Computed values

crystal; space group; case; functional; remark; result
Nb4N3; I4/mmm; Si_Nb center, most favorable crystallographically distinct site, rich conditions limited only by the pure elements or spontaneous vacancies, no other intermetallics or compounds included; DFT-r2SCAN; not checked against measurements; "solution energy (Nb-rich, Si from bulk Si) 3.03 eV; solution energy (N-rich, Si from bulk Si) 1.40 eV"
an extra Co atom in amorphous AlN; -; charge 0, mean over cells' lowest sites; r²SCAN+rVV10 on r²SCAN geometries; "not checked against measurements; a learned potential made the glass"; "solution energy (against bulk Co) 1.67 eV; solution energy (against a free Co atom) -3.22 eV"